With r²SCAN with a full core hole, we obtain for an O atom (neighbours Ga at 1.83 Å (which has 4 O), Ga at 1.92 Å (4 O), In at 2.28 Å (4 O); 2.8 Å from the defect) at an O vacancy (charge 0; the missing O was bonded to 2 In and 2 Ga; nearest metals In at 1.6 Å, Ga at 2.0 Å, Ga at 2.4 Å, In at 2.6 Å and Zn at 2.9 Å) in amorphous InGaZnO4 (remark: such values missed their lab check; a learned potential made the glass) an E_onset(with defect) − E_onset(without defect) for the same atom's O K-edge absorption of -0.87 eV and an O K-edge XAS centroid shift vs. the same atom in the defect-free structure of -0.20 eV.